When SnF$_{4}$ (space group I4/mmm, tetragonal) (element: F, site: F2) is calculated with BSE on r²SCAN, the E$_{CBM}$ − E$_{peak}$ for the first F K-edge XANES peak (BSE) is 2.6 eV and the linear dichroism at the F 1s absorption edge is 5.39 Mb. We ran r2SCAN on TaTi$_{2}$C (space group C2/m, monoclinic) and found that its formation energy per atom is -0.48 eV/atom.